DFT results

Q: What does r2SCAN give for the Y-Co-Al compound Y₂CoAl (space group P4/mmm)?
A: The DOS near EF (about ±0.4 eV) is 0.479 states/eV per atom, the electron spin polarization in an energy window around EF is 16.13 % and the maximum local spin moment is 1.567 μ_B.

Task: estimate the r2SCAN result for Mg_{Cr} in beta-chromium arsenate (1/8 substitution).
Answer: net spin magnetization integrated over the cell 20 μ_B and maximum local spin moment 2.522 μ_B

In the lab, bulk SnS2 (CdI2 type (C6), P-3m1) shows a smallest direct gap of 2.88 eV (direct transition, optical absorption).
Q: What does LDA give for a freestanding sheet of 1T-tin disulfide (5L)?
A: The theoretical min. direct gap is 1.573 eV.

Q: What does BEEF-vdW give for Cuᵢ⁰ in Cs₂NaAsBr₆ (space group Fm3̄m) (simulation box of 30 atoms)?
A: The theoretical largest spacing between adjacent energy levels near the Fermi level is 0.866 eV and the theoretical electronic gap between occupied and empty levels is 0.532 eV.

Task: estimate the r2SCAN result for hafnium zirconium oxide (HfZrO₃) (space group C2/m).
Answer: theoretical E_gap 0.00 eV

Q: What does PBEsol give for the V-Mo-Pt compound V₄MoPt₅ (space group P4/mmm)?
A: The DOS near EF (about ±0.2 eV) is 0.737 states/eV per atom.

Q: What does PBEsol give for a (112̄0) slab of Au-In-Bi compound AuInBi (space group P3m1) (9.4 Å thick film)?
A: The ⟨dNN⟩ is 2.811 angstrom, the distance between the top and bottom atomic planes of the slab is 7.419 angstrom and the minimum interatomic distance is 2.744 angstrom.

Task: estimate the vdW-DF2 result for Si_{Ge}⁰ (next to 2 Ge and 2 Sn) in SnGe₂Si₄ (space group Imm2) (28-atom supercell, elemental reference states) (remark: doubtful: it includes the strain energy of another functional's geometry).
Answer: defect formation enthalpy ΔHf -0.04 eV

Task: estimate the PET-OMat-S (machine-learned potential) result for a (112̄0) slab of Mg-Y-Pd-Al compound Mg₂YPd₄Al (space group R3̄m) (11.3 Å thick film).
Answer: surface energy per unit area 0.97 J/m2

Q: What does HLE17 give for ordered LaIr₂Sn₁.₅Ge₀.₅ (space group P4̄m2)?
A: The DOS near EF (about ±0.4 eV) is 0.929 states/eV per atom.

Measurements on undoped SrHfO3 (cubic perovskite, Pm-3m) find a band gap of 6.1 eV.
Q: What does r2SCAN give for Mg substituting for Sr (4-fold site) in SrHfO3 (space group Cmcm) (25% Mg)?
A: The theoretical largest spacing between adjacent energy levels near the Fermi level is 4.598 eV and the theoretical electronic gap between occupied and empty levels is 4.598 eV.

Q: What does revTPSS give for HgSbTeI (space group Cm)?
A: The reciprocal of the direction-averaged inverse hole effective mass is 0.392 m_0.

Q: What does r2SCAN+rVV10 give for Cr_{Mn} in manganese cobalt oxide (MnCoO₄) (space group Imma) (1/4 substitution) (remark: doubtful: it includes the strain energy of another functional's geometry)?
A: The ΔE_sub is 0.16 eV.

Q: What does r2SCAN give for a (101) slab of tantalum molybdenum nitride (TaMoN) (space group P4/nmm) (5.7 Å thick film)?
A: The ⟨dNN⟩ is 2.104 angstrom, the distance between the top and bottom atomic planes of the slab is 4.686 angstrom and the minimum interatomic distance is 1.997 angstrom.

Q: What does PBEsol give for the Hf-Pt compound HfPt₇ (space group I4/mmm) (remark: without LO-TO splitting)?
A: The maximum zone-center phonon frequency (no LO-TO splitting) is 183 cm^-1.

Task: estimate the HISS+SOC result for a (100) slab of Lu-Ni-In compound Lu₂Ni₂In (space group P4/mbm) (7.2 Å thick film) (remark: doubtful: it includes the strain energy of another functional's geometry).
Answer: surface energy per unit area 1.47 J/m2

Task: estimate the PBEsol result for a neutral H interstitial in PtNi3 (space group Cmmm) (32-atom cell).
Answer: DOS near EF (about ±0.4 eV) 1.454 states/eV per atom, electron spin polarization in an energy window around EF -52.14 %, net spin magnetization integrated over the cell 18.42 μ_B and maximum local spin moment 0.726 μ_B

Task: estimate the LDA result for CuAgSn₂Zn₂Mn₂Se₈ (space group C2).
Answer: DOS near EF (about ±0.4 eV) 0.228 states/eV per atom, electron spin polarization in an energy window around EF -3.57 % and maximum local spin moment 4.383 μ_B

Q: What does LDA+U give for Fe_{Ag} in silver aluminum sulfide (space group P3m1) (1/9 substitution)?
A: The net spin magnetization integrated over the cell is 3 μ_B and the maximum local spin moment is 2.980 μ_B.

Task: estimate the rev-vdW-DF2 result for In_{Bi} in nickel bismuth telluride (NiBiTe) (space group P3m1) (1/9 substitution).
Answer: ΔE_sub 0.03 eV

Task: estimate the PBEsol result for a (100) slab of calcium rhodium cobalt phosphide (CaRhCoP₂) (space group I4̄m2) (5.8 Å thick film).
Answer: theoretical E_gap 0.00 eV

Q: What does r2SCAN give for a (100) slab of iridium aluminum oxide (IrAlO₄) (space group Cmmm) (6.2 Å thick film)?
A: The surface energy per unit area is 2.19 J/m2.

Task: estimate the optB88-vdW result for a (10-10) film of TiV2 (about 13 Å thick, with Nb for the outermost V).
Answer: DOS near EF (about ±0.2 eV) 1.599 states/eV per atom

Task: estimate the r2SCAN+SOC result for a (100) slab of ytterbium copper silicide (YbCu₂Si₂) (space group I4/mmm) (3.9 Å thick film) (remark: doubtful: it includes the strain energy of another functional's geometry).
Answer: surface energy per unit area 1.57 J/m2